Computed values

Crystal & Space group & Method & Result \\
\hline
monoclinic lanthanum uranium selenide LaUSe$_4$ & C2/m & r2SCAN+rVV10 & U–Se nearest-neighbor distance 2.72 Å; La–Se nearest-neighbor distance 2.99 Å \\
monoclinic thallium neodymium thulium selenide Tl$_3$NdTm$_2$Se$_6$ & C2/m & r2SCAN+rVV10 & Tm–Se nearest-neighbor distance 2.83 Å; Nd–Se nearest-neighbor distance 2.94 Å; Tl–Se nearest-neighbor distance 3.24 Å \\
orthorhombic TaNbMo$_6$ intermetallic & Amm2 & DFT-r2SCAN & shortest Mo–Mo distance 2.74 Å; Nb–Mo nearest-neighbor distance 2.75 Å; Ta–Mo nearest-neighbor distance 2.75 Å \\
Mo2CrGa & Ama2 & DFT-r2SCAN & Mo–Cr nearest-neighbor distance 2.41 Å; shortest Mo–Mo distance 2.45 Å; Cr–Ga nearest-neighbor distance 2.66 Å \\
orthorhombic LaNi$_2$Zn$_5$ intermetallic & Immm & DFT-r2SCAN & Ni–Zn nearest-neighbor distance 2.37 Å; La–Ni nearest-neighbor distance 3.01 Å \\
tetragonal KLi$_2$BN$_2$ & I4/mmm & DFT-r2SCAN & B–N nearest-neighbor distance 1.34 Å; Li–N nearest-neighbor distance 2.17 Å; K–B nearest-neighbor distance 2.77 Å \\
orthorhombic YZrNi$_{10}$ intermetallic & Pmmm & DFT-r2SCAN & shortest Ni–Ni distance 2.35 Å; Zr–Ni nearest-neighbor distance 2.69 Å; Y–Ni nearest-neighbor distance 2.79 Å \\
monoclinic copper gallium silicide Cu$_8$Ga$_2$Si & C2/m & DFT-r2SCAN & Cu–Ga nearest-neighbor distance 2.49 Å; Cu–Si nearest-neighbor distance 2.49 Å; shortest Cu–Cu distance 2.52 Å \\
monoclinic barium indium germanide Ba$_2$In$_2$Ge & C2/m & DFT-r2SCAN & In–Ge nearest-neighbor distance 2.73 Å; Ba–In nearest-neighbor distance 3.44 Å; Ba–Ge nearest-neighbor distance 3.47 Å \\
YCo6Ge6 & Immm & DFT-r2SCAN & Co–Ge nearest-neighbor distance 2.40 Å; shortest Ge–Ge distance 2.41 Å; Y–Ge nearest-neighbor distance 2.70 Å \\
tetragonal Y$_2$CoPt$_3$Al$_4$ intermetallic & P$\bar{4}$m2 & DFT-r2SCAN & Co–Al nearest-neighbor distance 2.43 Å; Pt–Al nearest-neighbor distance 2.43 Å; Y–Co nearest-neighbor distance 3.19 Å \\
rhombohedral manganese iron cobalt silicide Mn$_4$FeCo$_{10}$Si$_5$ & R$\bar{3}$m & DFT-r2SCAN & Fe–Co nearest-neighbor distance 2.38 Å; Co–Si nearest-neighbor distance 2.39 Å; Mn–Co nearest-neighbor distance 2.42 Å \\